DFT results

* initially adsorbate-free Cu(111) slab with H added at an areal density of 13.7 nm⁻², recoil ejection of Cu from the surface, kick along the outward normal to the Cu atom, which has 9 Cu-Cu and 3 Cu-H bonds to the surface and lies 0.79 Å below the highest atom, 0.66 nm² cell at 0 K: DFT-r2SCAN mean length of its Cu-Cu bonds to the surface (before the kick) 2.58 Å, mean length of its Cu-H bonds to the surface (before the kick) 1.74 Å, Bader charge on the kicked Cu atom before the kick 0.25 e, mean Bader charge on the bonded Cu neighbors before the kick 0.11 e, mean Bader charge on the bonded H neighbors before the kick -0.25 e